Computed values

Zr substituted at the Ni position in non-crystalline Ni55W45, averaged over sites / DFT-r2SCAN (remark: not checked against measurements; a learned potential made the glass; only 1 site gave a value; sites were chosen for an easy hop of the host's atom) / binding energy to a neighbouring Ni vacancy (positive if they attract) -0.69 eV